Simulation summary

formula & space group & case & method & remark & result \\
\hline
ZrN & Fm-3m & under a constant hydrostatic tension of 2 GPa, in shear on (110) along [1-10], other stresses relaxed, stress and strain counted from the hydrostatic state & r2SCAN meta-GGA & past the first instability in r2SCAN & stiffness of the softest long-wavelength acoustic wave (at 14% shear strain) 54.9 GPa; stiffness of the softest long-wavelength acoustic wave (at 17.5% shear strain) 7.0 GPa \\
HfSiO4 & I41/amd & Si on Hf's site next to Ti on Hf's site, charge -1, spin 1/2, about Cs symmetry, nucleus: Si with 4 O at 1.62 to 1.63 Å, 3.41 Å from the atom with the most spin & DD-PBE0 on HSE06 geometries & the isotropic part lacks core polarization & isotropic ²⁹Si hyperfine coupling a -6.00 MHz; axial ²⁹Si hyperfine coupling b (A∥ = a + 2b) -0.73 MHz \\
wurtzite GaN & - & Be_{i}–B_{Ga}, charge +1, spin 1/2, about Cs symmetry, nucleus: Ga with 4 N at 1.93 to 2.04 Å, 3.25 Å from the atom with the most spin, mean of 2 alike & r²SCAN on HSE06 geometries & this charge is never the stable one & quadrupole coupling eQVzz/h of ⁶⁹Ga 17.9 MHz; net spin on the atom (in its Voronoi cell) 0.008 electrons \\
initially bare tetragonal SrTiO3(001), SrO-ended, after replacing 9.9 O per nm² by S & - & 1.21 nm² cell & r²SCAN+rVV10 & the slab may be too thin; this coverage is unstable against its neighbours, or a lower structure was missed & mean Bader charge (added S bonded to 4 Sr and 1 Ti) -1.28 e; mean S-Ti bond length (added S bonded to 4 Sr and 1 Ti) 2.508 Å; mean S-Sr bond length (added S bonded to 4 Sr and 1 Ti) 2.829 Å \\
solid Pt(C9H12F6NO2)2 (C9H12F6NO2 has SMILES COCCN=C(C)CC([O-])(C(F)(F)F)C(F)(F)F) & - & hypothetical molecular crystal built by substitution in the Pd analogue's structure, P-1, 1 f.u. in the primitive cell & PBE0-D4//rev-vdW-DF2 & the same calculation in rev-vdW-DF2 missed its lab check on differences between like compounds; melting and decomposition are ignored; this method overstates metal-organics' vapor pressures, on average over tenfold & log10 of the vapor pressure in Pa (25 °C) -4.4; log10 of the vapor pressure in Pa (175 °C) 3.3; log10 of the vapor pressure in Pa (225 °C) 4.9; log10 of the vapor pressure in Pa (275 °C) 6.1; sublimation temperature at a vapor pressure of 1 Torr 415 K \\
molybdenum carbide (Mo2C) & Pbcn, no. 60 & La diffusion via vacancies, substituting for Mo, with an Mo vacancy partner, cell setting a < c < b & r2SCAN meta-GGA & - & Bader charge of La (at the transition state) 1.23 e; magnetic moment of La (at the transition state) 0 μB; relaxation volume (at the transition state) 11.2 Å³; shortest La-C distance (at the transition state) 2.36 Å; shortest La-Mo distance (at the transition state) 2.85 Å \\
antipolar orthorhombic (Pbca) HfO2 with Ba on 3.12% of the cation sites and Nb on 6.25% of the cation sites & - & stress-free, one quasi-random Hf29Nb2BaO64 cell & r2SCAN meta-GGA & not checked against measurements & shortest edge of the pseudocubic cell 5.024 Å; middle edge of the pseudocubic cell 5.085 Å; longest edge of the pseudocubic cell 5.246 Å \\
the product complex of the gas-phase ligand exchange Cu(acac)2 + SiCl4 → Cu(acac)Cl + SiCl3OC(CH3)(CHC(CH3)(O)) & - & doublet; acac: acetylacetonate & ωB97M-V//ωB97X-D3(BJ) & not checked against measurements & enthalpy at 298 K relative to the separated reactants -25.8 kJ/mol \\